Calculated properties

compound	space group	case	method	remark	result
AgPS	Pnma	-	PBEsol	-	cell volume per atom 20.1 A^3/atom
In3AlPAs3	R3m	+3% uniaxial strain along [1-100]	r2SCAN+D4	-	cell volume per atom 26.4 A^3/atom
Sr2Ag2HfSe5	C2/m, No. 12	-	PET-MAD-S 1.6 (machine-learned potential)	-	minimum optical phonon frequency ω_min at the Γ point (imaginary modes negative) 10.13 cm^-1
CsCu4P3	R-3m, No. 166	-	optB86b-vdW	-	near-Fermi-level density of states (DOS, window half-width ≈ 0.2 eV) 0.475 states/eV per atom
AlGa3N2AsSb	Pmm2, No. 25	-	PET-MAD-S 1.6 (machine-learned potential)	-	elastic Debye temperature θD 339.4 K
ScAgSi	P-6m2, No. 187	-	r2SCAN	-	cell volume per atom 17.5 A^3/atom
ordered GaP0.5Sb0.5	P3m1, No. 156	-0.5% uniaxial strain along [1-100]	mBEEF	-	near-Fermi-level density of states (DOS, window half-width ≈ 0.2 eV) 0.025 states/eV per atom
NiAgCu3	Imm2, No. 44	+3% biaxial strain in the (001) plane	r2SCAN	without LO-TO splitting	ω_max(Γ) 236 cm^-1
NaRbKSb	F-43m, No. 216	-	HSE06	-	formation energy -0.30 eV atom⁻¹
GaWCN	P3m1, No. 156	-	PET-OMat-S (machine-learned potential)	-	cell volume per atom 12.5 A^3/atom
K3LuNb2O8	P-3m1, No. 164	-	LDA	-	theoretical VBM–CBM gap 4.31 eV
MnRu2Sb	R-3m	-	vdW-DF2	-	net spin moment 0.00 μB/atom
Mg2Zn2STe3	Pmm2, No. 25	-	HSE06	doubtful: it includes the strain energy of another functional's geometry	mixing energy relative to Mg4STe3 and Zn4STe3 in the Pmm2 structure 14.44 meV per atom
ordered ZrIn0.5Al0.5	I-4m2, No. 119	-	PBEsol	-	minimum optical phonon frequency ω_min at the Γ point (imaginary modes negative) 102.7 cm^-1; phonon resistivity ρph perpendicular to c at T = 300 K 61.12 μΩ-cm; phonon-limited resistivity along the c axis at 300 K 31.02 μΩ-cm; e-ph coupling constant 0.385; electron mean free path λ (300 K) 5.284 nm
Ca2Mn4PbGe3	Amm2	on the lattice of Ba2Mn4PbGe3	r2SCAN	doubtful: it relaxed to a cell whose proportions differ from the given one's by over 8%	near-Fermi-level density of states (DOS, window half-width ≈ 0.2 eV) 0.359 states/eV per atom; spin polarisation in the vicinity of the Fermi level 4.39 %; maximum spin magnetic moment on a single atom 4.183 Bohr magnetons
LaZrGe	Fmmm	-	HSE12s	-	theoretical VBM–CBM gap 0.00 eV